Computed values

[HSE] primitive tetragonal Rh4YB4, silver incorporated on the rhodium sublattice (AgRh), doped with 6.25% silver: density of electronic states g(E) within roughly 0.4 eV on either side of the Fermi level = 0.286 states/eV per atom
[r2SCAN+D3(BJ)] SiS2 [P21/c], platinum incorporated on the silicon sublattice (PtSi), 1 in every 12 substituted: a-axis lattice constant = 6.224 Å, unit-cell parameter b = 7.957 Å, cell parameter along the c axis = 5.784 Å, average nearest-neighbor distance at the 4-coordinate dopant site = 2.272 Å, relative change in volume per atom = 1.652 %